Relaxed structures from a DFT study of these cases:
- an N vacancy with added 2 H near the interface of Al2O3 on GaN(0001)
- an N vacancy near the interface of Al2O3 on GaN(0001)

They can include metastable forms and reference structures, such as a clean host or a free molecule. Learned potentials proposed many of the starting structures, and made any amorphous part.

A periodic cell (Al52Ga75H6N74O79, charge -2, net moment 1 μB), relaxed in r2SCAN:
286
Lattice="11.4785 0 0 -0.4415 11.47 0 -0.3313 -0.3754 23.6772" pbc="T T T"
N 7.859 5.5 0.014
N 0.796 10.097 0.013
N 8.733 2.459 0.088
N 2.527 4.01 0.069
N 10.952 4.791 0.105
N 4.755 6.266 0.149
N 6.966 8.556 0.141
N 6.541 0.18 0.219
N 0.341 1.689 0.164
N 1.691 7.072 0.228
N 3.913 9.378 0.176
N 10.046 7.842 0.266
N 9.158 10.89 0.276
Ga 5.162 1.492 0.673
Ga 2.158 2.198 0.7
Ga 10.474 3.004 0.74
Ga 7.354 3.743 0.672
Ga 4.313 4.474 0.749
Ga 2.546 10.635 0.739
Ga 8.302 0.736 0.846
Ga 1.225 5.252 0.784
Ga 9.571 6.014 0.782
Ga 6.558 6.753 0.772
Ga 3.494 7.582 0.798
Ga 0.342 8.368 0.811
Ga 5.678 9.836 0.824
Ga 10.97 11.343 0.793
Ga 8.688 9.085 0.887
N 5.187 1.453 2.657
N 2.111 2.212 2.664
N 10.494 2.957 2.679
N 7.39 3.736 2.665
N 4.303 4.498 2.706
N 1.223 5.28 2.719
N 9.599 6.029 2.718
N 6.534 6.789 2.728
N 3.463 7.578 2.723
N 0.348 8.349 2.736
N 2.543 10.634 2.697
N 10.956 11.377 2.731
N 8.29 0.691 2.768
N 8.73 9.089 2.806
N 5.663 9.863 2.754
Ga 3.433 0.949 3.346
Ga 5.635 3.226 3.345
Ga 10.915 4.741 3.321
Ga 1.69 7.08 3.333
Ga 6.51 0.195 3.37
Ga 0.351 1.702 3.354
Ga 8.722 2.486 3.364
Ga 2.541 3.989 3.355
Ga 7.845 5.502 3.371
Ga 4.766 6.277 3.366
Ga 10.068 7.798 3.395
Ga 6.963 8.568 3.413
Ga 3.88 9.373 3.363
Ga 0.8 10.119 3.402
Ga 9.183 10.884 3.402
N 10.892 4.71 5.234
N 1.709 7.11 5.25
N 6.522 0.19 5.315
N 3.423 0.955 5.301
N 0.346 1.686 5.306
N 8.722 2.46 5.313
N 5.624 3.237 5.303
N 2.504 4.012 5.323
N 7.859 5.511 5.322
N 4.766 6.286 5.317
N 10.088 7.782 5.348
N 3.889 9.385 5.307
N 0.795 10.108 5.346
N 9.19 10.867 5.349
N 6.98 8.579 5.354
Ga 1.16 5.333 5.814
Ga 3.461 7.595 5.937
Ga -0.081 -0.088 5.995
Ga 8.294 0.674 5.968
Ga 5.187 1.454 5.959
Ga 2.093 2.217 5.988
Ga 10.496 2.95 5.964
Ga 7.397 3.733 5.963
Ga 4.279 4.505 5.972
Ga 9.639 5.985 5.998
Ga 6.54 6.782 5.968
Ga 0.375 8.312 5.987
Ga 8.769 9.068 5.985
Ga 5.656 9.877 5.963
Ga 2.557 10.642 5.977
H 0.711 5.66 7.282
N 8.304 0.642 7.92
N 5.186 1.445 7.908
N 2.094 2.16 7.936
N 10.475 2.862 7.909
N 7.399 3.723 7.914
N 4.243 4.485 7.907
N 6.57 6.78 7.913
N 3.559 7.684 7.874
N 8.806 9.041 7.937
N 5.694 9.901 7.91
N 2.555 10.633 7.93
N 9.695 5.927 7.952
N 0.4 8.291 7.952
N -0.506 11.34 7.952
H 2.215 5.685 8.4
Ga 8.725 2.432 8.543
Ga 5.599 3.246 8.513
Ga 4.763 6.276 8.485
Ga 7.004 8.591 8.514
Ga 3.933 9.424 8.546
Ga 6.534 0.212 8.565
Ga 3.43 0.94 8.59
Ga 0.342 1.648 8.622
Ga 11.137 4.587 8.614
Ga 7.901 5.497 8.567
Ga 1.835 7.191 8.616
Ga 10.117 7.71 8.594
Ga 0.811 10.081 8.618
Ga 9.205 10.848 8.575
Ga 2.339 3.981 8.675
N 5.642 3.25 10.448
N 4.777 6.317 10.42
N 6.495 0.247 10.519
N 8.741 2.433 10.492
N 7.811 5.526 10.536
N 6.998 8.658 10.452
N 3.871 9.378 10.496
N 9.224 10.872 10.527
N 3.407 0.918 10.556
N 0.348 1.624 10.642
N 2.632 3.947 10.632
N 1.701 7.046 10.609
N 10.079 7.736 10.557
N 0.812 10.015 10.59
N 10.834 4.729 10.665
Ga 1.209 5.196 10.994
Ga 7.402 3.709 11.054
Ga 4.388 4.552 11.09
Ga 6.51 6.862 11.061
Ga 3.5 7.586 11.104
Ga 8.787 9.094 11.082
Ga 5.651 9.92 11.068
Ga 8.291 0.655 11.183
Ga 5.151 1.522 11.176
Ga 2.126 2.194 11.24
Ga 10.472 2.913 11.165
Ga 2.548 10.61 11.212
Ga 9.528 6.001 11.299
Ga 0.339 8.235 11.27
Ga -0.506 11.267 11.295
H 8.332 0.587 12.719
O 6.567 7.396 12.834
O 7.325 3.362 12.891
O 4.806 4.792 12.945
O 1.126 5.014 12.863
O 3.876 7.51 12.912
O 9.071 8.967 12.928
O 5.347 9.998 12.89
O 4.805 1.93 12.964
O 1.819 2.407 13.09
O 10.4 2.964 13.127
O -0.25 10.704 13.103
O 2.562 10.846 13.11
O 8.996 6.144 13.168
O 0.217 7.857 13.194
Al 5.61 3.315 13.746
Al 8.123 7.684 13.653
Al 0.512 3.577 13.792
Al 5.288 8.381 13.809
Al 8.735 2.905 13.896
Al 4.025 6.064 13.933
Al 0.838 6.37 13.935
Al 4.177 10.896 13.935
Al 10.565 9.199 14.071
Al 1.128 11.156 14.3
Al 2.832 2.411 14.558
O 8.636 1.337 14.77
O -0.307 5.252 14.836
O 2.421 6.208 14.781
Al 9.326 5.75 14.924
O 6.963 8.621 14.863
O 5.522 0.468 15.029
O 4.106 3.608 15.009
O 4.245 9.422 14.978
O 5.077 6.861 15.079
O 9.65 7.638 15.125
O 0.405 0.798 15.167
O 6.631 2.985 15.249
O 8.966 4.024 15.199
O 0.718 9.654 15.247
O 9.437 10.25 15.222
O 3.026 0.763 15.257
Al 10.135 0.505 15.36
O 1.344 3.167 15.389
Al 7.008 1.181 15.601
O 7.519 5.944 15.683
Al 7.958 9.642 15.949
Al 6.496 7.323 16.134
Al 7.455 4.224 16.305
Al 4.483 0.844 16.51
Al 2.406 6.489 16.526
Al 0.611 1.964 16.633
Al -0.176 5.047 16.628
O 7.242 11.093 16.563
Al 4.348 3.968 16.735
Al 4.059 9.157 16.664
O 10.316 1.414 16.85
O 2.568 8.219 16.858
Al 0.979 9.143 16.899
O 9.722 5.832 16.972
O 0.746 6.448 16.958
Al 9.623 7.62 17.024
O 7.969 8.28 17.095
O 6.136 1.44 17.221
O 3.811 2.377 17.296
O 5.921 4.526 17.388
O 3.242 5.224 17.423
O 5.323 8.064 17.354
O 10.777 8.907 17.444
O -0.065 3.532 17.51
O 3.97 10.752 17.462
O 8.501 3.819 17.783
Al 9.576 2.469 18.023
Al 7.147 0.374 18.083
O 1.487 1.39 18.111
O 1.562 9.876 18.481
Al 9.059 5.366 18.696
O 8.492 1.202 18.757
Al 3.315 2.338 18.991
O 9.7 7.239 19.009
Al 5.07 7.686 19.068
Al 10.261 9.299 19.129
Al 1.524 -0.007 19.212
Al 5.893 4.651 19.217
O 2.126 3.685 19.325
O 8.669 10.13 19.328
O 5.902 10.802 19.252
O -0.636 11.017 19.318
Al 0.306 3.47 19.387
O 10.709 4.967 19.44
Al 2.929 5.325 19.371
O 4.647 6.022 19.425
O 3.746 8.822 19.416
Al 4.086 10.663 19.357
O 10.564 2.195 19.512
O 1.686 6.651 19.47
O 3.394 0.615 19.588
Al 1.947 8.456 19.649
Al 9.855 0.503 19.672
O 4.804 3.284 19.672
O 7.539 5.225 19.701
Al -0.185 6.671 19.805
O 6.502 8.099 19.929
Al 7.11 9.692 19.86
O 0.124 8.506 20.071
O 1.581 -0.267 21.128
O 6.728 2.093 21.315
O 0.538 3.634 21.298
O 3.048 5.132 21.291
O 3.977 10.633 21.311
O 9.31 0.628 21.399
O 3.394 2.293 21.528
O 5.808 4.779 21.504
O 10.786 6.324 21.542
O 2.046 8.668 21.462
Al 5.239 2.945 21.562
O 8.962 3.861 21.56
O 7.24 9.763 21.627
Al 3.163 0.466 21.679
Al 7.605 5.139 21.652
O 8.023 6.929 21.71
O 4.829 7.65 21.727
O 10.019 9.272 21.705
Al 0.477 9.603 21.758
Al 8.34 2.136 21.884
Al 2.231 3.648 21.871
Al 10.606 4.525 21.909
Al 6.633 8.074 21.89
Al 4.479 5.901 21.971
Al 3.67 9.017 22.008
Al 9.63 7.534 22.124
Al 8.761 10.483 22.142
H 0.001 1.282 22.82
H 6.243 -0.223 22.875
H 1.357 6.724 22.884
N 3.096 0.518 23.638
N 5.258 2.873 23.627

A periodic cell (Al52Ga75H6N74O79, charge +2, net moment 1 μB), relaxed in r2SCAN:
286
Lattice="11.4785 0 0 -0.4415 11.47 0 -0.3313 -0.3754 23.6772" pbc="T T T"
N 7.863 5.494 0.046
N 0.797 10.082 0.042
N 8.742 2.456 0.113
N 2.53 3.998 0.064
N 10.953 4.783 0.119
N 6.544 0.166 0.232
N 0.333 1.681 0.178
N 4.755 6.263 0.164
N 6.966 8.551 0.156
N 3.909 9.358 0.184
N 1.686 7.058 0.251
N 10.044 7.83 0.3
N 9.155 10.889 0.286
Ga 5.161 1.476 0.657
Ga 2.159 2.181 0.663
Ga 7.358 3.736 0.667
Ga 4.32 4.465 0.718
Ga 2.548 10.617 0.732
Ga 8.302 0.731 0.847
Ga 10.478 3.006 0.756
Ga 1.227 5.236 0.777
Ga 9.577 6.002 0.796
Ga 6.558 6.748 0.766
Ga 3.485 7.569 0.804
Ga 0.342 8.354 0.826
Ga 5.669 9.823 0.82
Ga 10.968 11.332 0.789
Ga 8.684 9.085 0.881
N 2.118 2.169 2.639
N 5.195 1.43 2.657
N 10.513 2.967 2.719
N 7.413 3.722 2.676
N 4.338 4.481 2.683
N 1.243 5.247 2.737
N 6.538 6.781 2.733
N 2.547 10.603 2.705
N 10.959 11.367 2.739
N 8.295 0.689 2.78
N 9.621 6.009 2.758
N 3.443 7.55 2.751
N 0.359 8.32 2.771
N 8.728 9.087 2.81
N 5.651 9.846 2.764
Ga 3.444 0.914 3.322
Ga 0.362 1.687 3.346
Ga 5.661 3.198 3.314
Ga 2.586 3.935 3.275
Ga 4.772 6.262 3.344
Ga 6.517 0.174 3.363
Ga 8.741 2.478 3.371
Ga 10.949 4.741 3.365
Ga 7.848 5.491 3.357
Ga 1.68 7.037 3.368
Ga 10.062 7.799 3.387
Ga 6.963 8.562 3.402
Ga 3.876 9.342 3.369
Ga 0.801 10.104 3.395
Ga 9.186 10.878 3.395
N 2.615 3.907 5.217
N 6.53 0.167 5.316
N 3.442 0.902 5.287
N 0.354 1.69 5.314
N 8.766 2.469 5.336
N 5.675 3.202 5.28
N 7.858 5.511 5.315
N 4.758 6.278 5.306
N 1.661 7.014 5.347
N 10.061 7.804 5.344
N 6.968 8.58 5.347
N 3.865 9.328 5.329
N 0.784 10.093 5.345
N 9.189 10.877 5.346
N 10.971 4.75 5.354
Ga 1.308 5.183 5.793
Ga 5.196 1.432 5.938
Ga 2.123 2.163 5.938
Ga 4.351 4.476 5.891
Ga 6.529 6.791 5.948
Ga 11.39 -0.087 5.989
Ga 8.295 0.679 5.963
Ga 10.528 2.968 5.991
Ga 7.423 3.732 5.953
Ga 9.614 6.027 5.97
Ga 3.424 7.544 5.957
Ga 0.336 8.313 5.986
Ga 8.74 9.093 5.978
Ga 5.633 9.859 5.958
Ga 2.546 10.608 5.97
H 1.728 4.81 7.412
N 4.368 4.494 7.841
N -0.094 -0.061 7.946
N 8.294 0.682 7.917
N 5.178 1.44 7.885
N 2.107 2.152 7.906
N 7.429 3.742 7.905
N 9.538 6.06 7.92
N 6.499 6.827 7.893
N 3.35 7.53 7.916
N 0.298 8.366 7.941
N 8.74 9.108 7.928
N 5.611 9.874 7.905
N 2.522 10.61 7.92
N 10.553 3.023 7.964
Ga 5.669 3.207 8.511
Ga 2.694 3.863 8.495
Ga 4.741 6.294 8.501
Ga 6.96 8.622 8.531
Ga 6.511 0.196 8.563
Ga 3.441 0.894 8.585
Ga 0.347 1.689 8.645
Ga 8.744 2.455 8.559
Ga 7.782 5.544 8.574
H 0.637 5.79 8.58
Ga 10.027 7.817 8.611
Ga 3.851 9.352 8.551
Ga 0.765 10.132 8.626
Ga 9.184 10.889 8.595
Ga 10.71 4.796 8.721
Ga 1.613 7.225 8.708
N 5.612 3.258 10.431
N 2.557 4.01 10.421
N 4.758 6.334 10.415
N 6.471 0.26 10.505
N 3.386 0.934 10.53
N 8.729 2.457 10.488
N 7.788 5.545 10.531
N 6.969 8.677 10.457
N 3.838 9.384 10.481
N 9.204 10.895 10.536
N 0.326 1.645 10.626
N 10.819 4.746 10.641
N 1.685 7.071 10.632
N 10.05 7.762 10.558
N 0.782 10.033 10.582
Ga 1.188 5.241 11.014
Ga 7.377 3.727 11.064
Ga 4.36 4.571 11.066
Ga 6.488 6.884 11.097
Ga 3.489 7.61 11.129
Ga 8.748 9.125 11.123
Ga 5.615 9.938 11.084
Ga 8.26 0.675 11.195
Ga 5.127 1.527 11.186
Ga 2.102 2.223 11.181
Ga 10.452 2.914 11.2
Ga 2.521 10.619 11.221
Ga 9.491 6.048 11.336
Ga 0.3 8.273 11.315
Ga -0.528 11.28 11.327
H 8.292 0.608 12.725
O 1.115 5.042 12.836
O 7.31 3.364 12.874
O 4.768 4.789 12.896
O 6.576 7.408 12.85
O 3.89 7.527 12.91
O 9.065 8.97 12.94
O 5.308 10.027 12.887
O 4.743 1.964 12.954
O 1.847 2.479 13.002
O 10.397 2.998 13.113
O -0.258 10.707 13.107
O 2.537 10.823 13.085
O 9.012 6.141 13.165
O 0.205 7.851 13.182
Al 8.129 7.687 13.701
Al 5.605 3.32 13.756
Al 0.526 3.6 13.803
Al 5.291 8.418 13.833
Al 8.714 2.914 13.918
Al 4.047 6.076 13.924
Al 0.852 6.388 13.956
Al 4.134 10.933 13.97
Al 10.556 9.203 14.114
Al 1.129 11.114 14.33
Al 2.891 2.384 14.464
O 8.665 1.334 14.757
O -0.268 5.236 14.84
O 2.447 6.195 14.755
Al 9.349 5.751 14.946
O 6.957 8.645 14.87
O 5.558 0.494 15.009
O 4.137 3.609 14.983
O 4.249 9.45 14.988
O 5.083 6.871 15.079
O 9.632 7.644 15.116
O 3.092 0.72 15.172
O 0.447 0.768 15.213
O 6.672 2.988 15.219
O 8.972 4.041 15.195
O 0.699 9.587 15.235
O 9.441 10.269 15.238
O 1.41 3.123 15.323
Al 10.166 0.526 15.389
Al 7.042 1.184 15.602
O 7.534 5.968 15.676
Al 7.958 9.663 15.96
Al 6.498 7.339 16.149
Al 7.452 4.242 16.292
Al 4.522 0.859 16.502
Al 2.459 6.528 16.494
Al 0.66 2.024 16.638
Al -0.115 5.147 16.649
O 7.254 11.113 16.577
Al 4.324 3.974 16.718
Al 4.088 9.193 16.68
O 10.342 1.544 16.818
O 0.75 6.647 16.811
O 2.633 8.233 16.855
Al 0.96 8.998 16.884
O 9.753 5.846 16.967
Al 9.596 7.628 17.048
O 7.954 8.295 17.102
O 6.157 1.471 17.214
O 3.806 2.374 17.265
O 5.904 4.537 17.356
O 3.196 5.218 17.412
O 5.333 8.077 17.367
O 10.739 8.919 17.444
O 0.122 3.643 17.504
O 3.993 10.783 17.477
O 8.497 3.845 17.776
Al 9.509 2.46 18.036
Al 7.129 0.379 18.092
O 1.529 1.419 18.133
O 1.54 9.833 18.462
Al 9.057 5.373 18.708
O 8.487 1.185 18.769
Al 3.275 2.312 18.95
O 9.68 7.218 19.016
Al 5.069 7.686 19.075
Al 10.278 9.339 19.119
Al 1.541 -0.029 19.188
Al 5.882 4.639 19.182
O 5.909 10.802 19.269
O -0.626 11.051 19.297
Al 0.316 3.486 19.372
O 2.148 3.68 19.395
Al 2.916 5.333 19.375
O 4.639 6.015 19.42
O 1.648 6.648 19.437
O 3.744 8.821 19.446
O 8.69 10.138 19.39
Al 4.098 10.66 19.375
O 10.554 2.226 19.475
O 10.697 4.967 19.468
O 3.392 0.601 19.609
Al 1.936 8.452 19.649
Al 9.869 0.522 19.688
O 4.81 3.264 19.66
O 7.52 5.212 19.706
Al -0.213 6.679 19.834
O 6.501 8.098 19.946
Al 7.116 9.691 19.872
O 0.1 8.514 20.09
O 1.58 -0.291 21.136
O 6.728 2.071 21.348
O 0.525 3.615 21.313
O 3.031 5.159 21.307
O 3.983 10.625 21.335
O 9.336 0.644 21.423
Al 5.235 2.933 21.523
O 5.799 4.763 21.539
O 2.034 8.637 21.476
O 3.413 2.284 21.561
O 8.951 3.858 21.583
Al 7.593 5.131 21.634
O 10.783 6.324 21.574
O 7.237 9.762 21.647
Al 3.164 0.455 21.661
O 8.018 6.917 21.737
O 4.833 7.642 21.748
Al 2.233 3.643 21.829
O 10.026 9.265 21.762
Al 0.473 9.587 21.762
Al 8.344 2.135 21.895
Al 10.601 4.519 21.899
Al 6.631 8.071 21.884
Al 4.478 5.898 21.971
Al 3.663 9 21.996
Al 9.623 7.53 22.146
Al 8.764 10.483 22.136
H -0.035 1.283 22.834
H 6.25 -0.241 22.887
H 1.351 6.714 22.907
N 3.097 0.499 23.645
N 5.271 2.854 23.648

A periodic cell (Al52Ga75H6N74O79, charge +2, net moment 1 μB), relaxed in r2SCAN:
286
Lattice="11.4785 0 0 -0.4415 11.47 0 -0.3313 -0.3754 23.6772" pbc="T T T"
N 7.863 5.506 0.046
N 0.795 10.105 0.03
N 8.741 2.471 0.113
N 2.528 4.016 0.078
N 10.953 4.8 0.118
N 6.543 0.187 0.229
N 0.337 1.703 0.188
N 4.757 6.27 0.161
N 1.688 7.077 0.244
N 6.966 8.561 0.153
N 3.912 9.381 0.176
N 10.04 7.842 0.288
N 9.155 10.901 0.284
Ga 5.159 1.496 0.666
Ga 2.16 2.205 0.689
Ga 7.353 3.749 0.67
Ga 4.314 4.479 0.739
Ga 2.546 10.639 0.726
Ga 8.303 0.746 0.844
Ga 10.476 3.025 0.758
Ga 1.225 5.256 0.78
Ga 9.577 6.017 0.793
Ga 6.558 6.76 0.767
Ga 3.495 7.589 0.786
Ga 0.337 8.377 0.804
Ga 5.673 9.842 0.81
Ga 10.966 11.352 0.784
Ga 8.685 9.097 0.878
N 5.19 1.455 2.665
N 2.115 2.215 2.671
N 10.508 2.989 2.722
N 7.401 3.74 2.682
N 4.313 4.501 2.711
N 1.236 5.286 2.737
N 6.54 6.794 2.734
N 3.465 7.583 2.725
N 0.347 8.361 2.74
N 2.546 10.637 2.698
N 10.956 11.394 2.733
N 8.295 0.706 2.777
N 9.62 6.026 2.754
N 8.729 9.102 2.807
N 5.662 9.87 2.753
Ga 3.439 0.947 3.335
Ga 5.647 3.224 3.334
Ga 2.558 3.984 3.335
Ga 4.773 6.281 3.347
Ga 1.692 7.094 3.314
Ga 6.517 0.197 3.362
Ga 0.358 1.71 3.355
Ga 8.735 2.495 3.37
Ga 10.95 4.762 3.37
Ga 7.852 5.506 3.364
Ga 10.065 7.813 3.38
Ga 6.964 8.577 3.399
Ga 3.884 9.376 3.351
Ga 0.801 10.133 3.384
Ga 9.187 10.893 3.392
N 1.694 7.138 5.242
N 6.526 0.195 5.312
N 3.425 0.953 5.298
N 0.348 1.704 5.319
N 8.75 2.481 5.329
N 5.641 3.237 5.303
N 2.534 4.002 5.321
N 7.869 5.518 5.323
N 4.765 6.291 5.309
N 10.071 7.805 5.338
N 6.972 8.588 5.344
N 3.884 9.384 5.303
N 0.788 10.132 5.331
N 9.19 10.882 5.343
N 10.975 4.764 5.357
Ga 1.265 5.364 5.803
Ga 5.188 1.454 5.949
Ga 4.307 4.507 5.933
Ga 6.539 6.796 5.949
Ga 3.458 7.599 5.916
Ga 11.389 -0.073 5.992
Ga 8.294 0.686 5.96
Ga 2.099 2.208 5.973
Ga 10.515 2.968 5.988
Ga 7.409 3.741 5.957
Ga 9.629 6.024 5.98
Ga 0.346 8.353 5.955
Ga 8.749 9.092 5.973
Ga 5.647 9.882 5.952
Ga 2.55 10.642 5.963
H 1.444 5.883 7.423
N -0.082 -0.111 7.947
N 8.287 0.637 7.909
N 5.173 1.44 7.896
N 2.09 2.137 7.935
N 10.482 2.888 7.946
N 7.404 3.727 7.908
N 4.243 4.501 7.888
N 9.664 5.973 7.939
N 6.548 6.788 7.894
N 3.474 7.595 7.869
N 0.336 8.333 7.914
N 8.772 9.057 7.922
N 5.647 9.874 7.897
N 2.537 10.606 7.912
Ga 5.627 3.221 8.516
Ga 4.77 6.285 8.499
Ga 1.73 7.197 8.535
Ga 6.982 8.599 8.521
Ga 3.892 9.373 8.542
Ga 6.513 0.186 8.561
Ga 3.436 0.885 8.595
Ga 8.701 2.403 8.559
H 1.005 4.492 8.611
Ga 7.844 5.511 8.577
Ga 10.076 7.765 8.601
Ga 0.789 10.094 8.62
Ga 9.191 10.851 8.585
Ga 0.336 1.635 8.659
Ga 2.619 3.808 8.671
Ga 10.771 4.61 8.725
N 5.634 3.236 10.432
N 4.781 6.295 10.412
N 6.986 8.649 10.445
N 6.484 0.226 10.5
N 3.401 0.895 10.544
N 8.736 2.418 10.492
N 7.81 5.516 10.529
N 1.687 6.973 10.478
N 10.065 7.724 10.543
N 3.849 9.346 10.474
N 9.219 10.861 10.525
N 0.348 1.609 10.647
N 2.626 3.93 10.584
N 10.833 4.705 10.649
N 0.804 9.987 10.575
Ga 1.213 5.17 11.017
Ga 7.394 3.697 11.066
Ga 4.401 4.539 11.113
Ga 6.507 6.857 11.085
Ga 3.489 7.557 11.083
Ga 8.768 9.089 11.104
Ga 5.628 9.902 11.076
Ga 8.271 0.634 11.196
Ga 5.151 1.499 11.178
Ga 10.459 2.868 11.213
Ga 0.332 8.204 11.249
Ga 2.538 10.582 11.224
Ga 2.127 2.158 11.269
Ga 9.512 6.011 11.329
Ga -0.514 11.237 11.317
H 8.307 0.55 12.726
O 1.119 5.021 12.846
O 6.571 7.394 12.836
O 4.795 1.927 12.938
O 7.32 3.35 12.879
O 4.801 4.778 12.933
O 3.859 7.489 12.881
O 9.075 8.945 12.923
O 5.311 9.997 12.878
O 1.821 2.433 13.081
O 10.39 2.979 13.12
O 0.239 7.83 13.138
O -0.252 10.695 13.101
O 2.545 10.829 13.09
O 9.01 6.126 13.156
Al 8.125 7.674 13.684
Al 5.605 3.292 13.761
Al 0.501 3.595 13.824
Al 5.28 8.388 13.819
Al 8.711 2.901 13.923
Al 4.031 6.059 13.93
Al 0.85 6.373 13.951
Al 4.15 10.91 13.953
Al 10.564 9.189 14.09
Al 1.127 11.127 14.32
Al 2.829 2.391 14.566
O 8.653 1.318 14.754
O -0.284 5.223 14.828
O 2.435 6.188 14.773
Al 9.339 5.74 14.937
O 6.96 8.63 14.859
O 5.541 0.474 15.015
O 4.119 3.588 14.995
O 4.236 9.427 14.976
O 5.08 6.871 15.061
O 9.659 7.628 15.104
O 3.055 0.722 15.214
O 0.423 0.77 15.2
O 6.667 2.976 15.227
O 8.98 4.022 15.206
O 0.704 9.601 15.226
O 9.436 10.244 15.22
Al 10.145 0.499 15.384
O 1.355 3.145 15.386
Al 7.029 1.168 15.604
O 7.527 5.951 15.653
Al 7.954 9.648 15.954
Al 6.499 7.325 16.136
Al 7.458 4.229 16.299
Al 4.508 0.84 16.508
Al 2.424 6.499 16.519
Al -0.154 5.073 16.64
O 7.255 11.101 16.576
Al 0.614 1.979 16.657
Al 4.337 3.965 16.727
Al 4.069 9.166 16.669
O 10.318 1.455 16.849
O 0.74 6.52 16.885
O 2.59 8.221 16.858
Al 0.973 9.09 16.892
O 9.732 5.832 16.963
Al 9.621 7.618 17.031
O 7.968 8.273 17.086
O 6.145 1.451 17.214
O 3.803 2.368 17.269
O 5.914 4.534 17.361
O 3.221 5.214 17.422
O 5.325 8.061 17.355
O 10.762 8.914 17.439
O -0.011 3.569 17.525
O 3.979 10.759 17.469
O 8.494 3.832 17.785
Al 9.548 2.469 18.04
Al 7.14 0.381 18.094
O 1.513 1.411 18.136
O 1.552 9.861 18.474
Al 9.055 5.37 18.704
O 8.486 1.201 18.776
Al 3.272 2.32 18.952
O 9.694 7.226 19.007
Al 5.069 7.686 19.069
Al 10.268 9.322 19.117
Al 1.529 -0.017 19.211
Al 5.884 4.644 19.187
O 5.903 10.806 19.263
O -0.633 11.035 19.312
Al 0.303 3.476 19.396
O 2.128 3.684 19.368
Al 2.921 5.328 19.376
O 4.643 6.019 19.432
O 3.746 8.821 19.444
O 8.679 10.134 19.371
Al 4.091 10.664 19.364
O 10.556 2.207 19.512
O 10.694 4.964 19.479
O 1.665 6.651 19.456
O 3.392 0.613 19.608
Al 1.939 8.454 19.649
Al 9.859 0.513 19.687
O 4.798 3.277 19.661
O 7.523 5.219 19.706
Al -0.2 6.678 19.822
O 6.497 8.101 19.942
Al 7.108 9.697 19.87
O 0.107 8.517 20.084
O 1.578 -0.27 21.142
O 0.53 3.621 21.324
O 3.035 5.15 21.308
O 3.981 10.637 21.331
O 9.322 0.641 21.423
O 6.721 2.081 21.355
Al 5.231 2.944 21.528
O 5.803 4.768 21.538
O 2.034 8.656 21.474
O 3.409 2.296 21.564
O 8.952 3.865 21.584
Al 7.595 5.137 21.631
O 10.788 6.334 21.568
O 7.234 9.765 21.644
Al 3.167 0.469 21.663
O 8.016 6.922 21.731
O 4.831 7.648 21.751
O 10.022 9.272 21.75
Al 0.471 9.601 21.751
Al 8.342 2.14 21.891
Al 2.233 3.65 21.852
Al 10.601 4.532 21.895
Al 6.629 8.074 21.88
Al 4.48 5.901 21.965
Al 3.665 9.013 21.989
Al 9.623 7.536 22.134
Al 8.759 10.486 22.136
H -0.016 1.309 22.843
H 6.245 -0.212 22.884
H 1.352 6.725 22.9
N 3.094 0.523 23.652
N 5.264 2.874 23.658
